Task: estimate the r2SCAN result for TiNi15Zn4 [P4/mmm].
Answer: average Bader charge of Ti 1.45 e, average Bader charge of Ni -0.18 e and average Bader charge of Zn 0.32 e

Task: estimate the r2SCAN result for Ca5Al3 [I4/mcm].
Answer: mean Bader basin volume V_Bader of Ca 18.0 Å³ and mean Bader basin volume V_Bader of Al 53.1 Å³

Task: estimate the r2SCAN+rVV10 result for C18H12Br5Fe2N6S6 [R3].
Answer: ΔE to next VB (same spin) 0.03 eV and energy spacing ΔE between the α- and β-spin valence-band tops 0.01 eV

Q: What does r2SCAN+rVV10 shifted to the HSE06 gap give for Fr2NaHoCl6 [Fm-3m] (remark: 4f levels left out)?
A: The long-wavelength refractive index is 1.70, the high-frequency dielectric constant is 2.90, the index of refraction n for 589 nm light is 1.72, the constringence is 47, the direct absorption onset at α = 1 μm⁻¹ is 6.82 eV and the computed offset of the absorption onset above the band gap is 0.14 eV.

Q: What does r2SCAN give for TbY4N5 [I4/mmm]?
A: The conduction-band effective mass is 0.22 mₑ.

Q: What does r2SCAN give for Ni2RuRh3 [Fddd]?
A: The Ni 3d PDOS at E_F (states/eV/Ni atom) is 1.00, the Ru 4d PDOS at E_F (states/eV/Ru atom) is 1.49 and the Rh 4d PDOS at E_F (states/eV/Rh atom) is 1.04.

Q: What does r2SCAN give for Ir2VGa [P4/mmm]?
A: The Ir 5d PDOS at E_F (states/eV/Ir atom) is 0.28, the V 3d PDOS at E_F (states/eV/V atom) is 0.78, the Ga 4s PDOS at E_F (states/eV/Ga atom) is 0.018 and the Ga 4p PDOS at E_F (states/eV/Ga atom) is 0.083.

Task: estimate the r2SCAN result for Ag2Mg2F7 [Fd-3m].
Answer: relative change in magnetic moment per unit volumetric strain, (dM/M)/(dV/V) 0.05 and bulk modulus under hydrostatic loading 97.2 GPa

Task: estimate the r2SCAN shifted to the HSE06 gap result for Ti7Sn3O20 [Cmmm].
Answer: refractive index n_a at 589 nm 2.30, n (E ∥ b, λ = 589 nm) 2.33 and RI at 589 nm (along c) 2.46

Task: estimate the r2SCAN result for Y2Pt4Ge3Sb [P-4m2].
Answer: optical dielectric constant (real part, 633 nm) 1.7 and imaginary part of the dielectric function at 633 nm 17

Task: estimate the r2SCAN result for Ni2TeO6 [P42/mnm].
Answer: mean Ni spin moment together with the spin it induces in its surroundings 1 μ_B

Q: What does r2SCAN+rVV10 give for Cs2Sc2TiS6 [C2/m]?
A: The computed smallest direct band-gap energy E_g,dir is 1.50 eV.

Q: What does r2SCAN shifted to the HSE06 gap give for SrBi3CuS6 [Pmc2_1]?
A: The refractive index n_a at 589 nm is 3.58, the n (E ∥ b, λ = 589 nm) is 3.87 and the RI at 589 nm (along c) is 3.42.

Task: estimate the r2SCAN result for Mg2ZnIn2 [Amm2].
Answer: electric field gradient V_zz at Zn 3.95 ×10²¹ V/m², asymmetry parameter of the electric field gradient at Zn 0.69, abs(C_Q) for Zn 11.6 MHz and highest nuclear quadrupole resonance frequency of zinc 3.25 MHz

Q: What does r2SCAN+rVV10 give for HgC3NH4Cl2 [P-1]?
A: The hole mass along an axis tilted 5° from [01−1] is 0.66 mₑ, the m_h at 25° to the (100) plane normal is 3.7 mₑ and the hole mass along an axis tilted 13° from [111] is 9.1 mₑ.

Task: estimate the r2SCAN+rVV10 result for Ba6AuP2 [C2/m].
Answer: shortest Ba–P bond length 3.14 Å and shortest Ba–Au bond length 3.26 Å

Task: estimate the r2SCAN result for SrIr6Si4 [P-6m2] (remark: metallic, and in good metals electrons carry most of the heat).
Answer: bulk modulus divided by modulus of rigidity 2.13, P-wave velocity V_P 5.34 km s⁻¹, shear-wave speed c_s 2.87 km s⁻¹, average sound velocity 3.21 km s⁻¹, T_D 388 K and amorphous limit of the lattice thermal conductivity 1.0 W/(m K)

Task: estimate the r2SCAN+SOC result for Li4ScF7 [F-43m].
Answer: electronic band gap at the r2SCAN+SOC level 7.75 eV

Q: What does HSE06 give for TlBi3F10 [Fm-3m]?
A: The computed E_g is 5.76 eV.

Task: estimate the r2SCAN result for Ca2Ni3Sn5 [Ibam].
Answer: formation enthalpy -0.40 eV atom⁻¹

Task: estimate the r2SCAN shifted to the HSE06 gap result for KGd2AgS4 [Cmcm].
Answer: refractive index n_a at 589 nm 2.54, n (E ∥ b, λ = 589 nm) 2.46 and RI at 589 nm (along c) 2.57

Q: What does r2SCAN give for AcIrZn [P6_3/mmc]?
A: The mean Bader basin volume V_Bader of Ac is 24.7 Å³, the mean Bader basin volume V_Bader of Ir is 29.3 Å³ and the mean Bader basin volume V_Bader of Zn is 16.6 Å³.

Task: estimate the r2SCAN result for Zr6C2O [Pnnm].
Answer: Zr 4d PDOS at E_F (states/eV/Zr atom) 0.82, C 2p PDOS at E_F (states/eV/C atom) 0.18 and O 2p PDOS at E_F (states/eV/O atom) 0.080

Q: What does r2SCAN give for Sc2Au3Zn5 [Cmc2_1]?
A: The resistivity–mean free path product along the worst axis is 54.5 ×10⁻¹⁶ Ω m².